Calculated properties

formula, space group, method, volume [Å³/atom]
KCo2P2, I4/mmm, DFT-PBEsol, 17.1